Computed values

crystal	space group	system	method	remark	result	expt.
ordered Hf0.5Zr0.5S2	C2/m, no. 12	two-dimensional structure, 2L	LDA	-	theoretical E_gap 1.01 eV	-
hexagonal tungsten silicide (0001) surface	P6222, no. 180	film thickness 11.0 Å	WC	-	vacuum work function 4.36 eV	WSi2 (I4/mmm): work function 4.62 eV
ordered Hf0.5Ti0.5GeSi	F222, no. 22	Sn_Si center, Sn doping level: 25%	PBE	-	electronic DOS in a window of about ±0.4 eV centered on the Fermi energy 0.359 states/eV per atom	-
SiO2 (silicon(IV) oxide)	-	(0001) surface slab, ≈7-Å-thick layer	PBE+D3(BJ)	-	theoretical E_gap 3.70 eV	-
GeSc2Se2Te2 (100) surface	Imm2, no. 44	film thickness 8.5 Å	PET-MAD-S 1.6 (machine-learned potential)	-	E_surf 0.24 J/m²	-
Ga2NiLa (100) surface	Cmmm, no. 65	film thickness 10.7 Å	PBE	-	average nearest-neighbour interatomic distance 2.614 Å; geometric slab thickness excluding atomic radii 8.757 Å; minimum nearest-neighbour distance 2.379 Å	-
Al6TaTi	Cmmm, no. 65	N_i⁰ center, pure-element reservoirs, 32-atom supercell	PBE	doubtful: it includes the strain energy of another functional's geometry	formation enthalpy 0.20 eV	-
ScYN2	P4/nmm, no. 129	-	PBE	doubtful: the gap is so narrow that the bands may be crossed or inverted	theoretical E_gap 0.08 eV	-
ordered ZnS0.8Te0.2 (100) surface	I-4m2, no. 119	film thickness 3.9 Å	LDA	doubtful: the cells may differ in a second way, such as a distortion that only some of them made, so their differences needn't come from the stated change	electron affinity 3.34 eV	-
SnFe3	P63/mmc, no. 194	Pb_Sn center, Pb doping level: 16.7%	PBEsol	-	lattice parameter a 5.387 Å; c-axis lattice parameter 4.254 Å; average distance from the impurity site to the 12 nearest atoms 2.737 Å; relative change in volume per atom 1.317 %	-
orthorhombic PtSi	Pnma	(100) surface, 5.7 Å film	RPBE	-	electronic DOS in a window of about ±0.2 eV centered on the Fermi energy 0.641 states/eV per atom	-
ordered Ta0.5Nb0.5N (100) surface	Imm2, no. 44	film thickness 5.9 Å	PBE	-	electronic DOS in a window of about ±0.2 eV centered on the Fermi energy 0.643 states/eV per atom	-